According to LAK, CoMnSnTi in F4̄3m (+3% (001) biaxial strain) has an average volume per atom of 14.8 Å^3/atom.
According to PBEsol, AgGaZr₄ in I422 has an average volume per atom of 20.1 Å^3/atom.
According to r2SCAN, CdLaSi in Cmcm has an average volume per atom of 25.1 Å^3/atom.
At the PBEsol level, Al₂AsBiTe₄ in P2/m shows an average volume per atom of 26.5 Å^3/atom.